First-principles data

Formula & Symmetry & Case & Functional & Remark & Result \\
\hline
CuBa2Si2O7 & P-421m & S_O (site 1 of 3), 1 of 28 replaced & HSE06 & - & substitution energy E_sub 4.4 eV \\
Ga8TeSe5S2 & P1 & - & r2SCAN+D3(BJ) & - & a-axis length 3.757 Å; lattice parameter b 6.483 Å; c-axis lattice parameter 16.64 Å \\
Pd2Au2Bi & P4/mbm & (100) surface, 3.6 Å film & PBEsol & - & WF 4.9 eV \\
Ga2In4Sb5P & C2 & - & PET-OMat-S (machine-learned potential) & - & elastic Debye temperature θD 141.9 K \\
CoCeGeH & P4/nmm & - & HSE06 & doubtful: it includes the strain energy of another functional's geometry & formation energy from the elements -0.6 eV/atom \\
Ag5ZrSc4 & P4/mmm & (110) slab, 9.5 Å thick & PET-OMat-S (machine-learned potential) & - & surface energy per unit area 1.1 J m-2 \\
SrTe2 & Pnma & neutral V_Te (7-fold site), 24-atom supercell & r2SCAN & doubtful: the cells may differ in a second way, such as a distortion that only some of them made, so their differences needn't come from the stated change & calculated largest energy gap near the Fermi level 0.964 eV; calculated occupied-unoccupied gap 0.964 eV \\
Ga5In2GeP2Sb6 & P1 & dopants on mutually distant sites & r2SCAN+SOC & doubtful: it includes the strain energy of another functional's geometry & binding energy Eb of the defect pair (negative for attraction) -0.114 eV \\
ZnSr2Ba2 & - & (001) thin film, slab thickness of about 13 Å, indexed in the ordered cell, Sr atoms nearest the surface replaced with La & r2SCAN & - & mean density of states in a window of roughly ±0.2 eV centred on EF 2.196 states/eV per atom \\
WVTaSi6 & Fmm2 & (010) slab, 11.9 Å thick & PBEsol & - & WF 4.3 eV \\
ZnTi2N MAX phase & - & As_N, 1 of 8 replaced & HSE06 & doubtful: it includes the strain energy of another functional's geometry & substitution energy E_sub 5.4 eV \\
CdAg2GeSe3Te & Cm & - & OFR2 & - & calculated occupied-unoccupied gap 0.041 eV \\
Mo6MnTe6 & C2/m & neutral O interstitial, 26-atom cell & rVV10 & not the ground state & mean density of states in a window of roughly ±0.4 eV centred on EF 0.288 states/eV per atom; spin polarisation near the Fermi level -33.88 %; total magnetic moment per cell 9.512 μ_B; maximum local spin moment 3.998 μ_B \\
WCo & P63/mmc & (10-10) surface, 4.1 Å film & HSE06 & - & mean density of states in a window of roughly ±0.2 eV centred on EF 0.726 states/eV per atom \\
Zn3Cd3Mg2O8 & Pm & neutral V_O (site 2 of 8), 32-atom supercell & DD-r2SCANH & - & calculated largest energy gap near the Fermi level 2.003 eV; calculated occupied-unoccupied gap 2.003 eV \\
CrTaHf & Imma & - & r2SCAN & - & calculated E_gap 0.0 eV \\